Simulation summary

According to HSE06, In5Ga2P5As2 (#160) (+1.5% biaxial strain in the (0001) plane, other dimensions held) (remark: without LO-TO splitting) has a highest zone-center phonon frequency of 362 cm⁻¹.
According to PET-OMAD-S (machine-learned potential), Lu2B3C (#44) (remark: without LO-TO splitting) has a highest zone-center phonon frequency of 869 cm⁻¹.
According to PET-OMAD-S (machine-learned potential), ordered Al0.5Ga1.5Se3 (#1) (on the lattice of AlGa3S6) (remark: without LO-TO splitting) has a highest zone-center phonon frequency of 420 cm⁻¹.
According to r²SCAN, the Rh-Pd-Cu-Al compound RhPdCuAl (#216) (remark: without LO-TO splitting) has a highest zone-center phonon frequency of 286 cm⁻¹.
At the r²SCAN level, ScY2Ga2N5 (R3m) (on the lattice of ScIn2Ga2N5) (remark: without LO-TO splitting) shows a highest zone-center phonon frequency of 755 cm⁻¹.
At the SevenNet-0 (machine-learned potential) level, ordered In0.5Al0.5P (#115) (at 1 GPa) (remark: without LO-TO splitting) shows a highest zone-center phonon frequency of 395 cm⁻¹.
According to HSE06, the vanadium molybdenum germanide VMo5Ge2 (#115) (remark: without LO-TO splitting) has a highest zone-center phonon frequency of 280 cm⁻¹.
At the PBEsol level, the strontium cadmium oxide SrCdO2 (#62) (remark: without LO-TO splitting) shows a highest zone-center phonon frequency of 527 cm⁻¹.